Calculated properties

Compound & System & Functional & Remark & Result \\
\hline
magnesium- and titanium-codoped wurtzite AlN, with 16.7% and 16.7% of cation sites occupied, respectively & (0001) layer biaxially strained by +1%, one quasi-random Al32Mg8Ti8N48 structure, one polar domain & LDA & the same calculation in r2SCAN+rVV10 missed its lab check & d33,eff of a clamped film along the film normal 12.10 pm/V \\
magnesium- and hafnium-codoped wurtzite AlN, with 8.33% and 8.33% of cation sites occupied, respectively & (0001) layer biaxially strained by 0%, one quasi-random Al40Mg4Hf4N48 structure, one polar domain & r²SCAN+rVV10 & this method missed its lab check & d33,eff of a clamped film along the film normal 6.26 pm/V \\
wurtzite Al0.67Sc0.33N containing 16.7 at.% yttrium relative to total cations & (0001) layer biaxially strained by +2%, one quasi-random Al24Sc16Y8N48 structure, one polar domain & r²SCAN & the same calculation in r2SCAN+rVV10 missed its lab check & d33,eff of a clamped film along the film normal 22.96 pm/V \\
wurtzite GaN containing 41.7 at.% scandium relative to total cations & (0001) layer biaxially strained by +2%, one quasi-random Ga28Sc20N48 structure, one polar domain & r²SCAN+rVV10 & this method missed its lab check & d33,eff of a clamped film along the film normal 18.94 pm/V \\
polar orthorhombic (Pca21) Hf0.5Zr0.5O2 with Ca on 3.12% of the cation sites and compensating vacancies on 1.56% of the O sites & (001) film at 0% biaxial strain, one quasi-random Zr16Hf15CaO63 cell, single domain, axis 1 the long one and 3 along the polarization as counted from fluorite & r²SCAN+rVV10 & not checked against measurements & d33,eff of a clamped film along the film normal -3.59 pm/V \\
wurtzite AlN containing 45.8 at.% scandium relative to total cations & stress-free, Al26Sc22N48 SQS supercell, one configuration, monodomain & r²SCAN & functionals disagree widely & d33,f (clamped film, along c) 21.01 pm/V \\
Pca2₁ HfO2 with 3.12% Ba on cation sites, compensated by vacancies on 1.56% of O sites & film orientation (001), biaxial strain 0%, alloy model: one Hf31BaO63 SQS, domain state: single, tensor axes: 1 = long axis, 3 = P direction from the fluorite reference & LDA & not checked against measurements & d33,eff of a clamped film along the film normal -4.02 pm/V \\
polar orthorhombic (Pca21) Hf0.5Zr0.5O2 with Gd on 6.25% of the cation sites and compensating vacancies on 1.56% of the O sites & (111) film at +2% biaxial strain, one quasi-random Hf15Zr15Gd2O63 cell, single domain, axis 1 the long one and 3 along the polarization as counted from fluorite & PBEsol & not checked against measurements & d33,eff of a clamped film along the film normal 0.25 pm/V \\
polar orthorhombic (Pca21) Hf0.5Zr0.5O2 with Ga on 6.25% of the cation sites and compensating vacancies on 1.56% of the O sites & (001) film at -2% biaxial strain, one quasi-random Hf15Zr15Ga2O63 cell, single domain, axis 1 the long one and 3 along the polarization as counted from fluorite & LDA & not checked against measurements & d33,eff of a clamped film along the film normal -1.27 pm/V \\
calcium- and hafnium-codoped wurtzite AlN, with 16.7% and 16.7% of cation sites occupied, respectively & (0001) layer biaxially strained by -2%, one quasi-random Al32Ca8Hf8N48 structure, one polar domain & LDA & the same calculation in r2SCAN+rVV10 missed its lab check & d33,eff of a clamped film along the film normal 5.73 pm/V \\
polar orthorhombic (Pca21) HfO2 with Sr on 3.12% of the cation sites and compensating vacancies on 1.56% of the O sites & (111) film at +1% biaxial strain, one quasi-random Hf31SrO63 cell, single domain, axis 1 the long one and 3 along the polarization as counted from fluorite & r²SCAN & not checked against measurements & d33,eff of a clamped film along the film normal -2.17 pm/V \\
polar o-phase HfO2 with Si replacing 6.25% of the cations plane by plane, in adjacent cation planes normal to its b axis & zero stress, Hf30Si2O64 supercell, single domain, axis 1 ∥ long axis, axis 3 ∥ P (fluorite reference) & LDA & not checked against measurements; linear only in small strains & d33,f (clamped film, along c) -4.93 pm/V \\
cation-deficient wurtzite Al0.75Sc0.25N with 2.08% of cation sites vacant to compensate Hf on 6.25% of cation sites & (0001) layer biaxially strained by +1%, one quasi-random Al32Sc12Hf3N48 structure, one polar domain & r²SCAN & the same calculation in r2SCAN+rVV10 missed its lab check & d33,eff of a clamped film along the film normal 14.34 pm/V \\
magnesium- and zirconium-codoped wurtzite AlN, with 8.33% and 8.33% of cation sites occupied, respectively & (0001) layer biaxially strained by -3%, one quasi-random Al40Mg4Zr4N48 structure, one polar domain & r²SCAN+rVV10 & this method missed its lab check & d33,eff of a clamped film along the film normal 3.36 pm/V \\
ZrO2 in the polar orthorhombic Pca2_1 phase & coherently strained (011) film, 0% biaxial, single ferroelectric domain, 1-axis long, 3-axis parallel to the fluorite-referenced polarization & r²SCAN & not checked against measurements & d33,eff of a clamped film along the film normal -1.95 pm/V \\
calcium- and zirconium-codoped wurtzite AlN, with 16.7% and 16.7% of cation sites occupied, respectively & (0001) layer biaxially strained by -3%, one quasi-random Al32Ca8Zr8N48 structure, one polar domain & PBEsol & the same calculation in r2SCAN+rVV10 missed its lab check & d33,eff of a clamped film along the film normal 4.32 pm/V \\